{"formula": "monoclinic zirconium dioxide", "sg": "P21/c, #14", "case": "Al_{Zr}-F_{O} associate, charge +1, spin 1/2, on the O site with 3 Zr at a mean 2.09 Å, about C1 symmetry, nucleus: O with 3 Zr at 2.05 to 2.17 Å, 2.74 Å from the atom with the most spin", "xc": "HSE06 hybrid DFT", "remark": "a lower, rearranged state exists", "principal ¹⁷O hyperfine value (smallest in size) [MHz]": 1.03, "principal ¹⁷O hyperfine value (middle in size) [MHz]": 1.24, "principal ¹⁷O hyperfine value (largest in size) [MHz]": -23.0, "core-polarization part of the isotropic ¹⁷O hyperfine coupling [MHz]": 6.71}